First-principles data

compound	symmetry	case	theory	remark	result	expt.
Al2LaLuO6	R32	(0001) plane strained biaxially by +2.4%, remaining dimensions unchanged	HSE06@PBE	doubtful: the result may have an error that comes from the set-up or the analysis	calculated direct gap Eg,dir 6.793 eV	-
AgI2Rb	P-3m1	-	SevenNet-l3i5 (machine-learned potential)	without LO-TO splitting	maximum zone-center phonon frequency (no LO-TO splitting) 85 cm⁻¹	-
beta-molybdenum diboride	-	-	DFT-LDA	doubtful: it includes the strain energy of another functional's geometry	enthalpy of formation -0.53 eV/atom	MoB2 (phase not stated): formation enthalpy = -23 kcal/mol (298 K)
InGaAl2O6	R3	+1.6% biaxial strain in the (0001) plane	DFT (PBE)	-	total energy per atom referenced to zero strain 6.643 meV atom⁻¹; average in-plane stress (tensile positive) 6.756 GPa	-
CdZnS2	P3m1	-	Stillinger-Weber (force field)	-	V/N 22.2 Å^3/atom	-
Hf5N6Nb	C2/m	(001) biaxial strain, ε = -1.5%	DFT (PBE)	-	calculated energy gap 0.00 eV	-
T′-La2CuO4	I4/mmm	+1.5% uniaxial strain along [100]	DFT (PBEsol)	-	calculated energy gap 0.00 eV	-
K2Se5Sn2	C2/c	at 4.5 GPa	DFT-LDA	-	V/N 24.8 Å^3/atom	-